Calculated properties

antifluorite dipotassium monosulfide by vdW-DF3-opt2 -> theoretical smallest direct gap 2.44 eV
Na3As-type trisodium antimonide by HSEsol -> theoretical smallest direct gap 1.01 eV [experimental value: band gap = 1.1 eV (α)]